First-principles data

Compound, Symmetry, Functional, Remark, Electron effective mass [m_e]
Ag1 O3 P1, C2/m, mBJ, -, 0.54
ordered Ga₀.₂Al₀.₈As, I4̄m2, r²SCAN, doubtful, 0.33